Compound & Symmetry & Case & Theory & Result \\
\hline
tantalum phosphide (TaP) & I4_1md & +1.5% biaxial strain parallel to (100) & SCAN & energy relative to the unstrained cell 7.014 meV/atom; mean in-plane stress, positive in tension 5.097 GPa \\
WInO4 & P-3m1 & -2% biaxial strain parallel to (10-10) & DFT (PBEsol) & energy relative to the unstrained cell 3.188 meV/atom; mean in-plane stress, positive in tension -1.222 GPa \\
Ga7P4Sb3 & R3m & +1.5% biaxial strain in (11-20), no Poisson relaxation & DFT (PBEsol) & energy relative to the unstrained cell 4.848 meV/atom; mean in-plane stress, positive in tension 2.288 GPa \\
InGaO3 & Cmc2_1 & +2% biaxial strain parallel to (010) & SevenNet-l3i5+D3(BJ) (machine-learned potential) & energy relative to the unstrained cell 7.361 meV/atom; mean in-plane stress, positive in tension 4.581 GPa \\
cadmium metaborate (CdB2O4) & I4/m & -3.6% strain applied along the [001] axis & MACE-MPA-0 (machine-learned potential) & energy relative to the unstrained cell 12.68 meV/atom; uniaxial stress, positive in tension -10.26 GPa \\
V2NiRu7Si6 & Fmm2 & -0.75% biaxial strain parallel to (001) & MACE-MPA-0 (machine-learned potential) & energy relative to the unstrained cell 1.615 meV/atom; mean in-plane stress, positive in tension -2.679 GPa \\
VNbWRu3 & P4mm & +1.6% biaxial strain in the (001) plane, other dimensions held & PET-MAD-S 1.6 (machine-learned potential) & energy relative to the unstrained cell 11.67 meV/atom; mean in-plane stress, positive in tension 7.674 GPa \\
Ta9Ir & C2/m & +2% strain applied along the [010] axis & SevenNet-l3i5 (machine-learned potential) & energy relative to the unstrained cell 1.995 meV/atom; uniaxial stress, positive in tension 1.763 GPa \\
RbKMoCl4Br2 & C2 & +2.4% uniaxial strain along [001] & MACE-MPA-0 (machine-learned potential) & energy relative to the unstrained cell 0.691 meV/atom; uniaxial stress, positive in tension 0.270 GPa \\
ordered InCuHfSe2.5S0.5 & Pm & +3% uniaxial deformation along [100], cell otherwise fixed & r2SCAN meta-GGA & energy relative to the unstrained cell 2.494 meV/atom; uniaxial stress, positive in tension 1.167 GPa \\
C5H4N2O2 & P2_1/m & -2% strain applied along the [010] axis & r2SCAN+D3(BJ) & energy relative to the unstrained cell 0.308 meV/atom; uniaxial stress, positive in tension -0.532 GPa \\
delafossite LaCuO2 & R-3m & +1.5% biaxial strain parallel to (11-20) & vdW-DF & energy relative to the unstrained cell 4.830 meV/atom; mean in-plane stress, positive in tension 2.616 GPa \\
Ir2SnPb7 & Cm & +1.5% biaxial strain in (001), no Poisson relaxation & PET-OMat-S (machine-learned potential) & energy relative to the unstrained cell 4.736 meV/atom; mean in-plane stress, positive in tension 1.766 GPa \\
wurtzite CdO & P63mc & -1% uniaxial strain along [11-20] & AM05 & energy relative to the unstrained cell 0.255 meV/atom; uniaxial stress, positive in tension -0.523 GPa \\
LiYTi2O6 & R3 & -0.5% strain applied along the [11-20] axis & DFT (PBEsol) & energy relative to the unstrained cell 0.181 meV/atom; uniaxial stress, positive in tension -0.908 GPa \\
ordered Si0.5Ge0.1Sn0.4 & R3m & +0.5% biaxial strain parallel to (10-10) & GFN1-xTB (tight binding) & energy relative to the unstrained cell 0.437 meV/atom; mean in-plane stress, positive in tension 0.503 GPa \\